Calculated properties

[PBEsol] monoclinic Co₃GaAl₂In (space group C2/m, no. 12): electronic DOS in a window of about ±0.4 eV centered on the Fermi energy = 0.575 states/eV per atom, near-E_F spin polarization = 1.88 %, maximum local spin moment = 0.300 μ_B, mixing energy relative to Co₃GaAl₃ and Co₃GaIn₃ in the R3̄m structure = 38.14 meV per atom
[SevenNet-0 (machine-learned potential)] monoclinic VCo₂Ni₃ (space group Cm, no. 8): formation energy = -0.12 eV/atom
[r2SCAN] La2AsSe (space group I41/amd), neutral Se vacancy, 32-atom cell: average nearest-neighbor outward relaxation at the defect site = 0.015 angstrom, max. displacement of host atoms = 0.022 angstrom
[PBEsol] trigonal Ti₂AgCu₃ (space group P3m1, no. 156), Pd_Ag defect, 1 in 9: ΔE_sub = -0.72 eV